Simulation summary

## rhombohedral Ca-Ag-Au-In compound CaAgAu$_{4}$In$_{2}$ [R$\bar{3}$m, no. 166]
DFT (r2SCAN) results
reflectance (450 nm): 64 %
reflectance (550 nm): 68 %
reflectance (633 nm): 78 %
reflectance (650 nm): 79 %

## Sr6RhIr [C2/m]
r²SCAN+rVV10 results
reflectance (450 nm): 41 %
reflectance (550 nm): 50 %
reflectance (633 nm): 51 %
reflectance (650 nm): 51 %

## hexagonal Y-Re compound YRe$_{2}$ [P6$_{3}$/mmc, no. 194]
DFT (r2SCAN) results
reflectance (450 nm): 55 %
reflectance (550 nm): 60 %
reflectance (633 nm): 66 %
reflectance (650 nm): 66 %

## tetragonal V-Ni-Pt compound VNi$_{4}$Pt$_{3}$ [I4/mmm, no. 139]
DFT (r2SCAN) results
reflectance (450 nm): 69 %
reflectance (550 nm): 70 %
reflectance (633 nm): 71 %
reflectance (650 nm): 71 %

## orthorhombic Mg-Pt-In compound Mg$_{2}$Pt$_{5}$In [Pbam, no. 55]
DFT (r2SCAN) results
reflectance (450 nm): 62 %
reflectance (550 nm): 68 %
reflectance (633 nm): 69 %
reflectance (650 nm): 68 %

## Sr4AgGa3 [Pmm2]
DFT (r2SCAN) results
reflectance (450 nm): 48 %
reflectance (550 nm): 46 %
reflectance (633 nm): 49 %
reflectance (650 nm): 50 %

## TaN [P-62m]
DFT (r2SCAN) results
reflectance (450 nm): 44 %
reflectance (550 nm): 41 %
reflectance (633 nm): 43 %
reflectance (650 nm): 44 %

## tetragonal Ga2ZnMo [I4/mmm]
DFT (r2SCAN) results
reflectance (450 nm): 51 %
reflectance (550 nm): 51 %
reflectance (633 nm): 47 %
reflectance (650 nm): 46 %

## tetragonal Ag2 In1 Se4 Te1 [I$\bar{4}$m2, no. 119]
DFT (r2SCAN) results
reflectance (450 nm): 47 %
reflectance (550 nm): 50 %
reflectance (633 nm): 52 %
reflectance (650 nm): 53 %

## cubic Hf-Ti-Mn-Ru compound HfTiMnRu [F$\bar{4}$3m, no. 216]
DFT (r2SCAN) results
reflectance (450 nm): 51 %
reflectance (550 nm): 51 %
reflectance (633 nm): 50 %
reflectance (650 nm): 52 %

## tetragonal calcium iridium cadmium nitride Ca$_{2}$IrCdN [P4/mmm, no. 123]
DFT (r2SCAN) results
reflectance (450 nm): 52 %
reflectance (550 nm): 52 %
reflectance (633 nm): 51 %
reflectance (650 nm): 51 %

## Ca2Rh4SbAs3 [P-4m2]
DFT (r2SCAN) results
reflectance (450 nm): 39 %
reflectance (550 nm): 48 %
reflectance (633 nm): 55 %
reflectance (650 nm): 57 %

## Mg3Pd2AuIn3 [P-62m]
DFT (r2SCAN) results
reflectance (450 nm): 64 %
reflectance (550 nm): 65 %
reflectance (633 nm): 68 %
reflectance (650 nm): 68 %

## Mg4Ir2GaSi [P-6m2]
DFT (r2SCAN) results
reflectance (450 nm): 48 %
reflectance (550 nm): 52 %
reflectance (633 nm): 49 %
reflectance (650 nm): 48 %

## tetragonal Na-Tl compound NaTl$_{2}$ [I4/mmm, no. 139]
DFT (r2SCAN) results
reflectance (450 nm): 77 %
reflectance (550 nm): 68 %
reflectance (633 nm): 66 %
reflectance (650 nm): 63 %

## BaNi9P5 [P63/mmc]
DFT (r2SCAN) results
reflectance (450 nm): 46 %
reflectance (550 nm): 51 %
reflectance (633 nm): 53 %
reflectance (650 nm): 53 %